First-principles data

[PBEsol] Cd3WN4 (space group I-42m): modulus of rigidity (Hill average) = 38.27 GPa, Young's modulus E in the Hill approximation = 104.7 GPa, elastic constant C11 = 171.4 GPa, elastic constant C12 = 112.5 GPa, elastic constant C13 = 113.5 GPa
[MACE-MPA-0 (machine-learned potential)] Br₂INa (space group P6₃/mmc): modulus of rigidity (Hill average) = 3.81 GPa, Young's modulus E in the Hill approximation = 10.11 GPa, elastic constant C11 = 10.04 GPa, elastic constant C12 = 4.24 GPa, elastic constant C13 = 10.17 GPa, elastic constant C33 = 43.14 GPa
[PET-OMat-S (machine-learned potential)] PbSn3Te4 (space group Cmmm): modulus of rigidity (Hill average) = 20.05 GPa, Young's modulus E in the Hill approximation = 51.10 GPa, Poisson's ratio ν_H in the Hill approximation = 0.274, longitudinal sound speed in the polycrystalline material = 3.115 km/s, transverse elastic wave velocity in the polycrystal = 1.737 km/s, Debye temperature from elastic constants = 178.6 K
[PET-OMat-S (machine-learned potential)] Co3NiMn4 (space group Im-3m): modulus of rigidity (Hill average) = 85.87 GPa, Young's modulus E in the Hill approximation = 219.2 GPa, frequency of the highest optical mode at Γ in the computed cell = 291.7 cm^-1, E_mix (ref. NiMn and CoMn, both Pm-3m) = 0.230 meV atom⁻¹, Poisson's ratio ν_H in the Hill approximation = 0.276, longitudinal sound speed in the polycrystalline material = 5.903 km/s
[PBEsol] GaAl₃As₄ (gallium aluminum arsenide) (space group I-42m): modulus of rigidity (Hill average) = 40.19 GPa, Young's modulus E in the Hill approximation = 101.5 GPa, elastic constant C11 = 108.1 GPa, elastic constant C12 = 53.24 GPa, elastic constant C13 = 53.24 GPa
[LDA] SnSi₅ (tin silicide) (space group P2/m): modulus of rigidity (Hill average) = 49.18 GPa, Young's modulus E in the Hill approximation = 123.5 GPa, Poisson's ratio ν_H in the Hill approximation = 0.255, estimated Vickers hardness (empirical correlation) = 7.426 GPa, longitudinal sound speed in the polycrystalline material = 6.715 km/s, transverse elastic wave velocity in the polycrystal = 3.849 km/s
[PBEsol] Sr₂AuN (strontium gold nitride) (space group R-3m): modulus of rigidity (Hill average) = 25.28 GPa, Young's modulus E in the Hill approximation = 64.63 GPa, elastic constant C11 = 79.63 GPa, elastic constant C12 = 28.79 GPa, elastic constant C13 = 32.98 GPa
[PBEsol] Rb2NaRhI2Br4 (space group C2/m): modulus of rigidity (Hill average) = 4.80 GPa, Young's modulus E in the Hill approximation = 12.36 GPa, frequency of the highest optical mode at Γ in the computed cell = 248.5 cm^-1, Poisson's ratio ν_H in the Hill approximation = 0.287, longitudinal sound speed in the polycrystalline material = 1.946 km/s, transverse elastic wave velocity in the polycrystal = 1.064 km/s